DFT (r2SCAN) predicts that CsK₅F₆ (C2/m) has an average volume per atom of 20.2 Å³/atom.

DFT (r2SCAN) predicts that Dy₂Al₃Ge₄ (Cmce) has an average interband contribution to Im(ε) in the 800–2500 nm range of 42.

DFT (r2SCAN) gives Fe₁₇Ni₁₂ (I4̄3m) a magnetic moment at the Ni site of 0.87 μB.

DFT (r2SCAN) gives Ru2GaB2 (I4/mmm) an occupation n_2p per B atom of 2.2 and a centre of gravity of the occupied B 2p states with respect to the Fermi energy of -4.37 eV.

hybrid DFT (HSE06) gives β-Sb₂O₃ a calculated band gap E_g of 3.19 eV. In experiments on it, the optical gap is 3.3 eV (orthorhombic).

DFT (r2SCAN) gives Nb₂Zn₃Al₃ (Pmmm) a G of 91.9 GPa, a Young's modulus of 225 GPa, a Poisson's ratio σ of 0.22, a density of 6.33 g/cm^3, a bulk modulus of 136 GPa and a universal anisotropy factor A_U of 0.04.

r²SCAN+U gives Li₂CuO₂ (C2/m) an average Bader charge of Li of 0.88 e, an average Bader charge of Cu of 1.05 e and an average Bader charge of O of -1.40 e.

DFT (r2SCAN) gives LaAg3Ga2 (C2/m) an interband imaginary permittivity ε″ at 3 eV of 8.2 and an interband imaginary permittivity ε″ at 5 eV of 7.7.

DFT (r2SCAN) gives MgTi4Rh5 (P4/mmm) (remark: elastically unstable) a density of 8.20 g/cm^3.

r²SCAN+rVV10 gives Ag₂SnSbS₄ (Pmn2₁) a Re ε_r at 633 nm wavelength of 6.8 and an imaginary permittivity ε″ at 633 nm of 14.

DFT (r2SCAN) gives Co₅Rh (Amm2) a PDOS(E_F) of cobalt 3d orbitals per eV per atom of Co of 0.70 and a PDOS(E_F) of rhodium 4d orbitals per eV per atom of Rh of 0.50.

r²SCAN+rVV10 gives GaGeSbSe (P3m1) a calculated band gap E_g of 0.49 eV.